Simulation summary

Within LAK ΔSCF on r2SCAN geometries, an added O atom (bonded to 1 Ti at 2.02 Å and 2 Hf at 2.08 to 2.09 Å; 2.0 Å into the amorphous HfO2 from the electrode's outer plane) at interstitial O (2.0 Å into the amorphous HfO2 from the electrode's outer plane) in a stack of a-HfO2/a-SiO2 between TiN(001) electrodes with 1.7 extra O atoms per nm² (remark: atoms' shifts narrowly missed their lab check; one small model of the interface; includes a wider rearrangement of the stack; atoms move off their sites; the shift's zero is unsure by a few tenths of an eV) is found to have a core-level O 1s binding-energy shift (relative to the mean line 3 to 5.5 Å from the metal in the amorphous HfO2 without the defect) of -0.78 eV.
Within HSE06 on r2SCAN geometries, a Zn atom (bonded to 4 O and 1 H; to 4 O without the defect; 1.72 Å from the defect) at interstitial H (charge -1; as H on metal; nearest metals Zn at 1.7 Å, Zn at 1.7 Å, In at 2.6 Å, Zn at 2.8 Å and Zn at 3.0 Å) in amorphous In-Zn-O with In:Zn = 1:3 (remark: such values missed their lab check; a learned potential made the glass; usually not the lowest form at this charge; includes a lasting rearrangement of the glass) is found to have a quadrupole coupling C_Q of ⁶⁷Zn of -10.3 MHz.
Within r²SCAN, Al on the Ni site at the Σ3 (111)[1-10] symmetric tilt grain boundary of CsCl-type NiAl (solute coverage of 1.76 nm⁻²) (remark: not checked against measurements) is found to have a segregation energy from the same sort of site in bulk NiAl (negative if bound) (most stable site) of -0.70 eV.
Within HSE06 on r2SCAN geometries, an O atom (bonded to 1 In, 2 Ga and 1 Zn; to 1 In and 2 Zn without the defect; 2.57 Å from the defect) at interstitial H (charge -1; as H on metal; nearest metals Zn at 1.6 Å, In at 2.0 Å, In at 3.3 Å, Ga at 3.4 Å and In at 3.6 Å) in a-InGaZnO (In:Ga:Zn = 2:2:1) (remark: such values missed their lab check; a learned potential made the glass; usually not the lowest form at this charge; includes a lasting rearrangement of the glass) is found to have a quadrupole coupling C_Q of ¹⁷O of -3.18 MHz.
the reaction C6H6* → cyclo[CCHCHCHCHCH]* + H* on Si-terminated Mo3Si(110) was studied in RPBE//rev-vdW-DF2 (remark: the reactant is unbound in this method, so this means little), where its activation barrier from the adsorbed reactant equals 1.06 eV.
Within r2SCAN+rVV10 on r2SCAN geometries, interstitial Ge in amorphous SiO2 (average of the lowest-energy sites of the cells) (remark: not checked against measurements; a learned potential made the glass; charge or spin leaves the guest in some cells; inside a band) is found to have a transition level above valence band (+3/+2) of -1.39 eV.
the gas-phase reaction BH2(iBu) → BH + isobutane was studied in transition-state theory on ωB97M(2)//PBE0-D3(BJ) (remark: not checked against measurements), where its log10 of the high-pressure rate constant in s⁻¹ (200 °C) equals -30.7, its log10 of the high-pressure rate constant in s⁻¹ (300 °C) equals -23.0 and its log10 of the high-pressure rate constant in s⁻¹ (400 °C) equals -17.6.
TiCl4 adsorbed on amorphous HfO2 surface bearing 6.7 OH groups per nm² (1.19 nm² supercell, gas pressure 10 Pa) was studied in transition-state theory on optB88-vdW//r2SCAN+rVV10 (remark: not checked against measurements; includes a surface proton's move; one patch of a glass that a learned potential made; the adsorbed molecule has a nearly broken bond), where its log10 of the equilibrium fractional coverage by the intact molecule, ignoring reactions (250 °C) equals 0.0.
Within r²SCAN, interfacial Mg in the Rh(111)/SiO2(0001) coincidence interface (crystalline SiO2, α-quartz structure, O-terminated) (most energetically favourable site, 1 impurity atom per 0.81 nm², cell matching 13:4, misorientation 13.9°, strain on SiO2 -1.5%/-1.5%) (remark: an idealized interface, with no sites tried inside the SiO2; a lower, rearranged form isn't counted) is found to have a shortest Mg-O distance from the solute of 1.91 Å, a shortest Mg-Si distance from the solute of 2.57 Å, a Bader charge of the Mg solute of 1.74 e and a Voronoi volume of the Mg solute of 12.5 Å³.
The F–P complex (FO–PSi) in orthorhombic disilicon dinitride oxide (Si2N2O) (Cmc21, No. 36) (charge 0, atom: Si with 1 F at 1.59 Å and 3 N at 1.71 Å, 1.6 Å from the defect) was studied in r2SCAN ΔSCF (remark: such values missed their lab check; the frozen core may make Si's shifts 10 to 20% too large), where its core-level Si 2p binding-energy shift (relative to the perfect crystal) equals 0.17 eV, its initial-state part of the Si 2p shift (relative to the perfect crystal) equals 0.07 eV and its final-state (screening) part of the Si 2p shift (relative to the perfect crystal) equals 0.10 eV.
Within r2SCAN+rVV10, TiCl4 adsorbed on hydroxylated wurtzite ZnO(10-10), with 3.0 terminal OH, 3.0 bridging OH and 3.0 H2O per nm² (non-dissociative adsorption, θ = 0.75 nm⁻²) (remark: partly dissociated, with a bond stretched by over 18%; a bond of the surface opens) is found to have a shortest bond from adsorbate Cl to surface Zn of 2.30 Å, a shortest bond from adsorbate Ti to surface O of 1.69 Å, a shortest hydrogen bond (O-H···Cl, from the surface's H to the acceptor) of 2.27 Å and a largest change in Ti-Cl bond length on adsorption of 0.420 Å.
gaseous FeCl2(CO) (name: carbonyldichloroiron) was studied in binary-encounter-Bethe (BEB) theory on Hartree-Fock orbitals with an ωB97M-V threshold (remark: not checked against measurements; Hartree-Fock's electronic state may differ from DFT's), where its total electron-impact ionization cross section at 70 eV equals 11.7 Å², its total electron-impact ionization cross section at 100 eV equals 11.6 Å², its total electron-impact ionization cross section at 200 eV equals 9.48 Å², its total electron-impact ionization cross section at 500 eV equals 5.79 Å² and its total electron-impact ionization cross section at 1000 eV equals 3.59 Å².
Within HSE, pyrite-type osmium dioxide (r2SCAN-relaxed structure) is found to have a product ρλ of resistivity and mean free path (constant mean free path) of 16.5 ×10⁻¹⁶ Ω m².
Within ωB97M-V//ωB97X-D3(BJ), gaseous Hf(CH2SiMe3)Cl2 (name: dichloro(trimethylsilylmethyl)hafnium) (remark: not checked against measurements) is found to have an adiabatic electron affinity of 1.11 eV.
Within transition-state theory on rev-vdW-DF2//r2SCAN+rVV10, the reaction Ru(CO)3(tmm·H)* + H2 → Ru(CO)2(tmm·H)(H2)* + CO on amorphous SiO2 with 4.1 OH per nm², carrying the product of O-H* + Ru(tmm)(CO)3 → O-Ru(CO)3(tmm·H)* (1.45 nm² cell, gas at 10 Pa) (remark: not checked against measurements; a lower path may exist; one patch of a glass that a learned potential made; the ligand could probably leave far faster unaided; the slab has a lower form; with estimated vibrations) is found to have a log10 of the rate constant of the reaction from the adsorbed state in s⁻¹ (250 °C) of -3.1.
polar o-phase HfO2 with Zr on 50% of cation sites, the dopants occupying neighbouring cation planes one after another, perpendicular to the Pca2_1 c axis (free of stress, Hf16Zr16O64 per cell, easiest unconstrained route found for 180° polarization switching in 32 formula units) was studied in r2SCAN+rVV10, where its volume per cation site (at the transition state) equals 33.20 Å³ and its calculated band gap (at the transition state) equals 4.58 eV.